- tetragonal (P42/nmc) ZrO2 with Y on 12.5% of the cation sites and compensating vacancies on 3.12% of the O sites, with the dopants filling adjacent cation planes in turn, normal to the polar phase's a axis, stress-free, Zr28Y4O62 cell: DFT-HSE06 (remark: the tetragonal cell is distorted, and is tetragonal only on average) mean optical permittivity 4.57
- amorphous SiO2 with 4.1 OH per nm², reaction O-H* + Si2Cl6 → O-Si(SiCl3)Cl2* + HCl at a full inhibitor layer of (dimethylamino)trimethylsilane (bound by SiMe3(NMe2) + H* → SiC3H9* + C2H7N; 2.8 per nm²), 1.45 nm² cell, gas at 10 Pa: transition-state theory on HSE06-D3(BJ)//r²SCAN+rVV10 (remark: not checked against measurements; one patch of a glass that a learned potential made; the slab has a lower form; with estimated vibrations) log10 of the rate constant of the reaction from the adsorbed state in s⁻¹ (400 °C) -7.8